| crystal | symmetry | theory | remark | energy of mixing from MoAl5 and MoCu5 in the R32 structure [meV/atom] |
|---|---|---|---|---|
| MoAl₂Cu₃ | C2 | HSE06 | doubtful: the cell and its end members may not have kept one structure | -12.46 |